Crystal & Symmetry & Case & Theory & Volume [Å³ per atom] \\
\hline
ScZrN & P-6m2 & -0.75% biaxial strain in the (11-20) plane & r2SCAN & 15.7 \\